First-principles data

Within DFT (r2SCAN), Ag2KRb3Sb2 (space group Pm, No. 6) is found to have an average nearest-neighbor distance around Rb (CN = 15) of 4.015 Å and an average nearest-neighbor distance around K (CN = 15) of 4.023 Å.